DFT results

Crystal  System  Method  Remark  Lower-bound log₁₀ uptake-rate ratio, oxidised Cu/SiOCH, at 150 °C  Upper limit of log10 of the uptake rate on oxidised Cu over that on SiOCH at 150 °C
native copper oxide, modeled as Cu2O(100) with 5.6 bridging OH groups per nm², versus SiOCH, modeled as methylated amorphous SiO2 with 2.8 Si-CH3 and 1.4 OH groups per nm²  initial uptake of bis(ethylcyclopentadienyl)ruthenium after the inhibitor bis(dimethylamino)dimethylsilane (100 Pa; a layer with a one-molecule gap in each cell wherever it stays, which leaves SiOCH with none), p_precursor = 10 Pa  transition-state theory on optB88-vdW//r2SCAN+rVV10 (no better than guessing on published processes)  r2SCAN+rVV10 missed its lab check on sticking probabilities; first steps on ideal surfaces, not a film's selectivity; one patch of a glass that a learned potential made; the limits are for a further step that takes 1 s or no time; the slab may have a lower form; this approach missed its lab check on selectivity; uptake on SiOCH may be too high; uptake on oxidised Cu is rough  6.7  18.1